First-principles data

At the r2SCAN level, CoNi2Be3 (Cmmm) shows a formation energy of -0.41 eV/atom.

According to r2SCAN+U, LiCoF₆ (P-1, no. 2) has a formation energy of -1.89 eV/atom.

At the r2SCAN+rVV10 level, C9H3DyO6 (P4322) shows a formation energy of -0.98 eV/atom.

At the r2SCAN level, Hf2Cu2Sn (Cmmm) shows a formation energy of -0.26 eV/atom.

According to r2SCAN, Ti₆CoNi (I4/mmm, no. 139) has a formation energy of -0.17 eV/atom.

At the r2SCAN level, MoMnP (P-62m, no. 189) shows a formation energy of -0.49 eV/atom.

At the r2SCAN level, TiNb₂Ru₅B₂ (P4/mbm, no. 127) shows a formation energy of -0.62 eV/atom.

According to r2SCAN, FePt₉Al₂ (P4/mmm, no. 123) has a formation energy of -0.58 eV/atom.